Calculations on the TiO2 cluster model Ti(OH)F2-OTi(OH)3 in the intermediate state of its Ti–O bond-breaking reaction with HF in water (3 further explicit waters, etchant at 1 mol/L, a path on which the metal first binds the new group; at this point: with the bond whole and a new group other than water on the metal) with ωB97M-V/SMD//B3LYP-D4 yield a WBI(Ti–O_leaving) of 1.3, an IAO charge on the central Ti atom of 1.55 e and a partial charge on the leaving oxygen from intrinsic atomic orbital analysis of -0.70 e. With ωB97M-V/SMD//B3LYP-D4, we obtain for the transition state in the aqueous cleavage of the Ti-O bond of Ti(OH)3-OTi(OH)3 (a cluster model of TiO2) by water (2 further explicit waters, in pure water, hydrolysis; at this point: Ti-O breaks) a WBI(Ti–O_leaving) of 0.06, an IAO charge on the central Ti atom of 1.52 e and a partial charge on the leaving oxygen from intrinsic atomic orbital analysis of -0.80 e.